WC run on Al4CdO8Zn (F-43m, no. 216) (remark: doubtful: it includes the strain energy of another functional's geometry) finished: ΔE_mix vs. Fd-3m CdAl2O4 and Fd-3m ZnAl2O4 = 15.88 meV per atom